Simulation summary

Calculations on a free-standing 2D crystal of Sr3SO6 with DFT-PBEsol yield an electron affinity of 1.58 eV.

With WC, we obtain for a sheet of Sn6MgZnO8 (+4% biaxial strain in its plane) (remark: doubtful) an electron affinity of 2.40 eV.

Calculations on a free-standing 2D crystal of ZnGa2O4 (zinc gallium oxide) with DFT-PBEsol yield an electron affinity of 4.97 eV.

Calculations on a free-standing 2D crystal of SnPtS2Se2 (biaxial in-plane strain ε = -1.2%) with rVV10 (remark: doubtful) yield an electron affinity of 5.12 eV.

With PBE+D3(BJ), we obtain for a free-standing 2D crystal of Ga2SeS (remark: doubtful) an electron affinity of 3.94 eV.

Calculations on a free-standing 2D crystal of Bi2S3 (bismuth sulphide) (biaxial in-plane strain ε = +2%) with PBEsol+D3(BJ) yield an electron affinity of 4.56 eV.

Calculations on a free-standing 2D crystal of InSbSe3 with DFT (r2SCAN) (remark: doubtful) yield an electron affinity of 5.15 eV.

Calculations on a free-standing 2D crystal of SnHgSeTe (biaxial in-plane strain ε = +2.25%) with DFT (r2SCAN) (remark: doubtful) yield an electron affinity of 4.61 eV.

With WC, we obtain for a free-standing 2D crystal of GeBiSbSe4 (remark: doubtful) an electron affinity of 4.92 eV.

Calculations on a sheet of ZnGeSe2 with DFT (LDA) (remark: doubtful) yield an electron affinity of 5.47 eV.

Calculations on a free-standing 2D crystal of RuNiCl6 (biaxial in-plane strain ε = -0.5%) with DFT (LDA) yield an electron affinity of 5.81 eV.

Calculations on a free-standing 2D crystal of PbSn3O4 (uniaxial strain εxx = -1.2%, x ∥ shortest lattice vector) with DFT (LDA) (remark: doubtful) yield an electron affinity of 2.44 eV.